First-principles data

α-cristobalite SiO2(101) with 4.9 single silanols per nm², band of the torsion of OH bonded to Ge (mixed with the torsion of OH bonded to Si; the lower in wavenumber of 2 such; one mode per cell) at the reacting site after the step Ge-O-H* + Hf(NMe2)4 → Ge-O-Hf(NMe2)3* + HNMe2 (earlier: GeCl4 binds at O-H and loses Cl as HCl, then H2O replaces the grafted group's Cl with OH, releasing HCl (three times)), 1.6 nm² cell
functional: r²SCAN+rVV10
remark: not checked against measurements; the product may have lower forms; less sure, as it couples to atoms that were held
integrated IR absorption intensity per cell, polarised along the surface normal: 9.7 km/mol